Calculated properties

Task: estimate the DFT-HSE06 result for Sc on Zr's site next to interstitial H in monoclinic ZrO2 [P21/c] (charge -1, spin 1/2, about C1 symmetry, nucleus: H with 1 O at 0.98 Å and 1 Sc at 2.27 Å, part of the defect, 2.6 Å from the atom with the most spin) (remark: this charge is never the stable one).
Answer: isotropic hyperfine constant a of the ¹H nucleus -2.31 MHz, T(¹H) (A∥ = A_iso + 2T) -3.55 MHz, integrated spin magnetization in the atom's Voronoi volume 0.060 electrons, s-orbital spin population in the atom's PAW sphere -0.001 electrons and PAW-sphere p spin population of the atom 0.002 electrons

Q: What does PBEsol on HSE06 geometries give for a H interstitial defect paired with O incorporated on the P sublattice in ZB indium phosphide (charge +1, spin 1/2, about C3v symmetry, nucleus: H with 1 O at 0.99 Å, part of the defect and with the most spin) (remark: this charge is never the stable one)?
A: The isotropic hyperfine constant a of the ¹H nucleus is -4.24 MHz, the T(¹H) (A∥ = A_iso + 2T) is 14.4 MHz and the integrated spin magnetization in the atom's Voronoi volume is 0.218 electrons.

Q: What does DFT-HSE06 give for a H interstitial defect paired with In incorporated on the Hf sublattice in monoclinic hafnium oxide (charge +1, spin 1/2, about C1 symmetry, nucleus: H with 1 O at 0.97 Å and 1 Hf at 2.40 Å, part of the defect, 2.88 Å from the atom with the most spin)?
A: The isotropic hyperfine constant a of the ¹H nucleus is -0.42 MHz, the T(¹H) (A∥ = A_iso + 2T) is 2.25 MHz and the integrated spin magnetization in the atom's Voronoi volume is -0.001 electrons.

Task: estimate the PBEsol on HSE06 geometries result for a H interstitial defect paired with N incorporated on the As sublattice in zinc-blende gallium arsenide [F4̄3m, No. 216] (charge 0, spin 1/2, about C3v symmetry, nucleus: H with 1 N at 1.04 Å, part of the defect, 2.19 Å from the atom with the most spin).
Answer: isotropic hyperfine constant a of the ¹H nucleus -11.8 MHz, T(¹H) (A∥ = A_iso + 2T) 17.5 MHz and integrated spin magnetization in the atom's Voronoi volume 0.170 electrons